DFT results

Ta<sub>3</sub>Hf<sub>3</sub>Ti<sub>2</sub>Si<sub>8</sub> (Pmm2) by PET-OMat-S (machine-learned potential) (remark: doubtful: the cell and its end members may not have kept one structure) -> mixing energy relative to Ta<sub>3</sub>Ti<sub>5</sub>Si<sub>8</sub> and Ta<sub>3</sub>Hf<sub>5</sub>Si<sub>8</sub> in the Pmm2 structure -1.744 meV atom⁻¹